Calculated properties

Mo₄MnAs (P4/mcc)
functional: PBE
magnetic moment: 0.00 μB/atom

SnGeTe2 (Cm)
functional: PBEsol
formation energy: -0.19 eV/atom